Calculated properties

We ran DFT (r2SCAN) on Pb3ZrTi2O9 (Cmmm) (under 4.5 GPa pressure) and found that its distance from lead to the furthest atom in its first coordination sphere is 2.983 angstrom and its relative volume variation is -2.457 %.
We ran DFT (PBE) on PbSnO3 (Amm2) (+1.5% (010) biaxial strain) and found that its distance from lead to the furthest atom in its first coordination sphere is 2.667 angstrom and its εzz (z normal to the (010) plane) is -0.995 %.
We ran DFT (PBE) on ordered Ba0.25Sr0.75Pb (Cm) (-0.5% (001) biaxial strain) and found that its distance from lead to the furthest atom in its first coordination sphere is 3.870 angstrom and its εzz (z normal to the (001) plane) is 0.279 %.
We ran DFT (PBE) on ScPb2TaO6 (Amm2) (+1% (001) biaxial strain) and found that its distance from lead to the furthest atom in its first coordination sphere is 2.482 angstrom and its εzz (z normal to the (001) plane) is -0.722 %.
We ran DFT (PBEsol) on Pb2Ti2P3F3 (Pmmm) and found that its distance from lead to the furthest atom in its first coordination sphere is 3.159 angstrom.
We ran DFT (PBE) on AuCuCd2Pb2 (F222) (+1.5% uniaxial strain along [001]) and found that its distance from lead to the furthest atom in its first coordination sphere is 3.867 angstrom.
When Mg2Pb3S4Se (Imm2) is calculated with DFT (PBEsol), the distance from lead to the furthest atom in its first coordination sphere is 3.158 angstrom.
When Pb2BiNbO6 (Pmm2) (at 2 GPa) is calculated with r2SCAN+rVV10, the distance from lead to the furthest atom in its first coordination sphere is 2.797 angstrom and the relative volume variation is -3.162 %.
When Ag2PbGeTe4 (Ama2) (-0.8% biaxial strain in the (001) plane) is calculated with DFT (r2SCAN), the distance from lead to the furthest atom in its first coordination sphere is 3.985 angstrom and the εzz (z normal to the (001) plane) is 0.847 %.
We ran DFT (PBEsol) on Pb7SnS4Se4 (Cmmm) (-1.5% biaxial strain in the (100) plane) and found that its distance from lead to the furthest atom in its first coordination sphere is 3.014 angstrom and its εzz (z normal to the (100) plane) is 1.115 %.
When alpha-PbO2 (Pbcn) (+2% (100) biaxial strain) is calculated with DFT (PBEsol), the distance from lead to the furthest atom in its first coordination sphere is 2.235 angstrom and the εzz (z normal to the (100) plane) is -2.393 %.
We ran DFT (r2SCAN) on PbBiFeTiO6 (Imm2) (-1.5% (100) biaxial strain) and found that its distance from lead to the furthest atom in its first coordination sphere is 2.802 angstrom and its εzz (z normal to the (100) plane) is 0.799 %.